Task: estimate the HSE result for a Ga dangling bond (back-bonds to two As and one O) near Al₂O₃ on In₀.₅Ga₀.₅As(001) with a cation-terminated surface (0.5 Å into the In0.5Ga0.5As from interface 2, the lower cation-terminated (001) face of In0.5Ga0.5As against Al2O3, total charge 0, reaction: Ga-H + NH3 → Ga-NH2 + H2) (remark: one path at one site in one model; not checked against measurements).
Answer: E_rel of the initial state (ref. charge-neutral passivated site alone and free NH₃) -0.05 eV, transition state (TS) energy with the non-interacting neutral passivated defect and NH₃ gas molecule as the reference 1.47 eV and final-state energy minus the summed energies of the separate neutral passivated site and gas-phase NH₃ molecule 0.24 eV

Task: estimate the HSE result for a threefold-coordinated Ge with two Si and one Ge neighbours and an unpaired dangling bond, near SiO₂ on relaxed Si₀.₅Ge₀.₅(001) (0.5 Å into the Si0.5Ge0.5 from interface 2, total charge 0, reaction: Ge-H + NH3 → Ge-NH2 + H2) (remark: one path at one site in one model; the bonds that change differ from those named; an end point may not be fully relaxed; not checked against measurements).
Answer: E_rel of the initial state (ref. charge-neutral passivated site alone and free NH₃) 0.19 eV, transition state (TS) energy with the non-interacting neutral passivated defect and NH₃ gas molecule as the reference 1.70 eV and final-state energy minus the summed energies of the separate neutral passivated site and gas-phase NH₃ molecule 1.45 eV